First-principles data

PBEsol run on BiSbSe2Te, 2D sheet, +4% uniaxial strain along a shortest lattice vector finished: conduction band minimum below the vacuum level = 5.00 eV
r2SCAN run on HfZrTi2Se8 (C222), -1.5% biaxial strain in the (010) plane finished: calculated electronic band gap = 0.00 eV
r2SCAN run on HfZr2N3 (Immm), +1% biaxial strain in the (100) plane finished: volume per atom = 12.1 Å³ per atom
PBE+D3(BJ) run on ordered Zn0.5Cd0.5Te (R3m), +2.25% biaxial strain in the (0001) plane, other dimensions held finished: calculated direct band gap = 0.666 eV
PBE run on P2Se3, 2D sheet, -1% uniaxial strain in its plane, at right angles to a shortest lattice vector (remark: doubtful: it relaxed to a cell whose proportions differ from the given one's by over 8%) finished: conduction-band effective mass = 1.22 m_0
r2SCAN run on K2CoMnF7 (Imma) finished: total magnetic moment per atom = 0.09 μB/atom
PBE+D3(BJ) run on 1T-HfS2 (P-3m1) finished: conduction-band effective mass = 0.56 m_0
PBEsol run on Co2PtAl (Pmmm), +1.6% biaxial strain in the (100) plane finished: total magnetic moment per atom = 0.63 μB/atom